Calculated properties

[rev-vdW-DF2] single In-for-Ta substitution 4.2 Å under the terminating Si plane of TaSi2(10-12) (remark: this method missed its lab check on pure metals): ΔE_sub (In from InH3(g) − 3/2 H2(g), Ta to Ta(s)) = 2.29 eV
[RPBE on rescaled rev-vdW-DF2 geometries] H in place of one Ni atom 0.3 Å below the Ni/Si-terminated NiSi(111) surface, axes b < a < c, H sits at the side of the vacancy, whose formation is included (remark: the same calculation in rev-vdW-DF2 missed its lab check on pure metals): substitution energy (H taken from gaseous ½ H2, Ni returned to ferromagnetic solid Ni) = 1.00 eV, impurity segregation energy, E(this site) − E(same site type 4.0 Å deep) = -1.49 eV